DFT results

With DFT (PBEsol), we obtain for monoclinic CrPd6Au2 in C2/m a mean atomic volume of 14.9 Å3/atom.

With DFT (PBEsol), we obtain for tetragonal KGaGeO4 in I-4 (-1% uniaxial strain along [110]) an electron band mass of 0.52 m₀.